Calculated properties

| Compound | Case | Theory | Remark | Result |
|---|---|---|---|---|
| the gas-phase ligand exchange Ti(CH3)Cl3 + Zn(C2H5)2 → Ti(C2H5)Cl3 + Zn(C2H5)(CH3) | - | ωB97M-V//ωB97X-D3(BJ) | not checked against measurements | H(products) − H(reactants) at 298 K -17.1 kJ mol⁻¹; ΔG of reaction at 100 °C and 1 bar -21.1 kJ mol⁻¹; ΔG of reaction at 200 °C and 1 bar -21.8 kJ mol⁻¹; ΔG of reaction at 300 °C and 1 bar -22.5 kJ mol⁻¹; ΔG of reaction at 400 °C and 1 bar -23.1 kJ mol⁻¹ |
| the gas-phase protolysis Nb(NH2)2F3 + NH3 → Nb(NH2)3F2 + HF | - | r2SCAN-D4//ωB97X-D3(BJ) | the same calculation in ωB97M-V missed its lab check on transition metals' reaction enthalpies | H(products) − H(reactants) at 298 K 92.1 kJ mol⁻¹ |
| homogeneous gas reaction Al(CH$_{3}$)$_{2}$Cl + O → Al(CH$_{2}$)(CH$_{3}$)Cl + OH (abstraction by O) | - | CCSD(T)//ωB97X-D3(BJ) | - | H(products) − H(reactants) at 298 K -14.0 kJ mol⁻¹ |
| ligand redistribution CoCl$_{2}$(g) + Al(C$_{2}$H$_{5}$)$_{3}$(g) → Co(C$_{2}$H$_{5}$)Cl(g) + Al(C$_{2}$H$_{5}$)$_{2}$Cl(g) | - | PBE0-D3(BJ)//ωB97X-D3(BJ) | not checked against measurements | H(products) − H(reactants) at 298 K -14.4 kJ mol⁻¹ |
| the gas-phase ligand exchange MoO2(acac)2 + SiH3N(CH3)2 → MoO2(N(CH3)2)(acac) + SiH3OC(CH3)(CHC(CH3)(O)) | acac: acetylacetonate | PW6B95-D3(BJ)//ωB97X-D3(BJ) | not checked against measurements | H(products) − H(reactants) at 298 K 47.0 kJ mol⁻¹ |
| the gas-phase insertion WCl5 + GeH2 → W(GeH2Cl)Cl4 | - | ωB97M-V//ωB97X-D3(BJ) | this method missed its lab check on transition metals' reaction enthalpies; strong spin-orbit coupling is left out; the bond is only partly broken in the product | H(products) − H(reactants) at 298 K -184.3 kJ mol⁻¹; ΔG of reaction at 100 °C and 1 bar -125.2 kJ mol⁻¹; ΔG of reaction at 200 °C and 1 bar -109.4 kJ mol⁻¹; ΔG of reaction at 300 °C and 1 bar -93.7 kJ mol⁻¹; ΔG of reaction at 400 °C and 1 bar -78.2 kJ mol⁻¹ |
| gas-phase silyl group transfer between CuI and Si$_{2}$Cl$_{6}$ producing Cu(SiCl$_{3}$) and SiCl$_{3}$I | - | PW6B95-D3(BJ)//ωB97X-D3(BJ) | not checked against measurements | H(products) − H(reactants) at 298 K 21.8 kJ mol⁻¹ |
| gas-phase oxidative addition MoCp2 + GeH4 → MoH(GeH3)Cp2 | - | PW6B95-D3(BJ)//ωB97X-D3(BJ) | the same calculation in ωB97M-V missed its lab check on transition metals' reaction enthalpies | H(products) − H(reactants) at 298 K -153.4 kJ mol⁻¹ |
| the gas-phase protolysis InF3 + CH3CH2OH → In(CH3CH2O)F2 + HF | - | PW6B95-D3(BJ)//ωB97X-D3(BJ) | - | H(products) − H(reactants) at 298 K 16.1 kJ mol⁻¹ |
| ligand redistribution SiHBr$_{3}$(g) + BH$_{3}$(g) → SiH$_{2}$Br$_{2}$(g) + BH$_{2}$Br(g) | - | ωB97M-V//ωB97X-D3(BJ) | not checked against measurements | H(products) − H(reactants) at 298 K -2.3 kJ mol⁻¹; ΔG of reaction at 100 °C and 1 bar -9.8 kJ mol⁻¹; ΔG of reaction at 200 °C and 1 bar -11.9 kJ mol⁻¹; ΔG of reaction at 300 °C and 1 bar -14.0 kJ mol⁻¹; ΔG of reaction at 400 °C and 1 bar -16.1 kJ mol⁻¹ |
| the gas-phase protolysis Pt(CH2CHCH2)2 + CH3SH → Pt(CH2CHCH2)(CH3S) + CH3CHCH2 | - | PBE0-D3(BJ)//ωB97X-D3(BJ) | the same calculation in ωB97M-V missed its lab check on transition metals' reaction enthalpies | H(products) − H(reactants) at 298 K -10.6 kJ mol⁻¹ |
| the gas-phase insertion SiF4 + SiHCl → SiHClFSiF3 | - | ωB97M-V//ωB97X-D3(BJ) | - | H(products) − H(reactants) at 298 K -146.3 kJ mol⁻¹; ΔG of reaction at 100 °C and 1 bar -94.2 kJ mol⁻¹; ΔG of reaction at 200 °C and 1 bar -79.5 kJ mol⁻¹; ΔG of reaction at 300 °C and 1 bar -64.9 kJ mol⁻¹; ΔG of reaction at 400 °C and 1 bar -50.4 kJ mol⁻¹ |